Simulation summary

Formula, Symmetry, System, Theory, Result
MnFe3B4, No. 6, (001)-plane biaxial strain: +1%, PET-OMat-S (machine-learned potential), energy relative to the unstrained structure 2.220 meV per atom; direction-averaged in-plane stress σip (positive for tension) 4.371 GPa
TiSnS4, No. 74, uniaxial [010] strain of +0.5%, SevenNet-l3i5 (machine-learned potential), energy relative to the unstrained structure 0.086 meV per atom; σ_uniaxial (tensile > 0) 0.239 GPa
FeNiB2, Amm2, -2.4% uniaxial strain along [010], PET-OMat-S (machine-learned potential), energy relative to the unstrained structure 3.344 meV per atom; σ_uniaxial (tensile > 0) -5.546 GPa
SrGaGeH, No. 156, (10-10)-plane biaxial strain: -1%, PET-OMat-S+D3(BJ) (machine-learned potential), energy relative to the unstrained structure 1.271 meV per atom; direction-averaged in-plane stress σip (positive for tension) -1.135 GPa